Simulation summary

Calculations on LuAg (space group Pm$\bar{3}$m) with r2SCAN yield a θ$_{D}$ from the mean sound velocity of 219.1 K.